ZrP2O7 (Pnnm) was studied in PBE0, where its computed energy gap equals 6.89 eV.
CaBaTe<sub>2</sub> (R-3m, rhombohedral) was studied in r2SCAN+rVV10, where its computed energy gap equals 1.77 eV.